Simulation summary

SiMe3(NMe2) adsorbed on Ir(111), with a quarter layer of O in fcc hollows (2×2), coverage 0.98 per nm², reacted: split into SiC4H12N (on Ir and O) and CH3 (on O), 1 Si-C bond opened / r2SCAN+rVV10 (remark: not checked against measurements; other products may be lower) / reactive adsorption energy from the gas (negative if exothermic): -2.17 eV
CF2 on the fully Si–H terminated Si(110) surface, coverage 0.80 per nm², reacted: CHF2 (with H from the surface, on Si) / rev-vdW-DF2//r2SCAN+rVV10 (remark: not checked against measurements; other products may be lower) / reactive adsorption energy from the gas (negative if exothermic): -2.52 eV
CF2 adsorbed on AlN(0001), with NH2 on three in four of the top Al atoms and NH3 on the rest, coverage 1.00 per nm², reacted: CHF2 (with H from the surface, on N) / RPBE-D3//r2SCAN+rVV10 (remark: not checked against measurements; the slab has an unscreened polarization field; other products may be lower) / reactive adsorption energy from the gas (negative if exothermic): -2.55 eV
XeF2 adsorbed on Si0.5Ge0.5(100)-(2×1), with one Cl on each dimer atom, coverage 0.82 per nm², reacted: split into Xe (unbound), F (on Ge and Si) and F (on Si), 2 Xe-F bonds opened / RPBE-D3//r2SCAN+rVV10 (remark: not checked against measurements; one random arrangement of the alloy; other products may be lower) / reactive adsorption energy from the gas (negative if exothermic): -4.49 eV
HCl adsorbed on bare Ta(110), coverage 0.81 per nm², reacted: split into Cl (on Ta) and H (on Ta), 1 Cl-H bond opened / vdW-DF2 (remark: the same calculation in r2SCAN+rVV10 missed its lab check; other products may be lower) / reactive adsorption energy from the gas (negative if exothermic): -3.08 eV
MeOH adsorbed on bare bixbyite Y2O3(111), coverage 0.52 per nm², reacted: split into CH3O (on Y) and H (on O), 1 O-H bond opened / ωB97M-V//r2SCAN+rVV10 (remark: other products may be lower) / reactive adsorption energy from the gas (negative if exothermic): -2.57 eV
GeCl4 adsorbate on a clean RuAl(110) substrate, coverage 1.00 per nm², reacted: split into GeCl (on Ru) and 3 × Cl (on Al and Ru), 3 Ge-Cl bonds opened / r2SCAN+rVV10 (remark: this method missed its lab check) / reactive adsorption energy from the gas (negative if exothermic): -5.15 eV
SiCl2 on an otherwise clean Cu(111) surface, coverage 1.14 per nm², reacted: split into SiCl (on Cu) and Cl (on Cu), 1 Si-Cl bond opened / rev-vdW-DF2 (remark: the same calculation in r2SCAN+rVV10 missed its lab check; other products may be lower) / reactive adsorption energy from the gas (negative if exothermic): -1.97 eV